Computed values

## Ge2SiN4 (I-42d), oxygen-for-nitrogen substitution, 1 in 16
PBE+D3 results
remark: doubtful: it includes the strain energy of another functional's geometry
substitution energy: -0.59 eV

## Cu2Ti, (001) thin film, about 9 Å thick (on the ordered crystal's own axes), with Si for the outermost Cu
DFT (LDA) results
work function Φ: 3.71 eV